When a surface Mo atom (bonded to 10 Mo, and to W and Cl of the adsorbate; 0.1 Å above the adsorbate-free surface's top heavy atom; one of 2 alike) beside reacted WOCl4 (split into Cl3OW (on Mo) and Cl (on Mo)) on bare Mo(110) (coverage 0.89 per nm²) is calculated with r2SCAN+rVV10 (remark: other products may be lower), the min. Mo-Mo bond distance is 2.70 angstrom, the longest Mo–Mo bond length is 3.17 angstrom, the Mo–W bond length to the adsorbate is 2.58 angstrom and the Mo–Cl bond length to the adsorbate is 2.62 angstrom.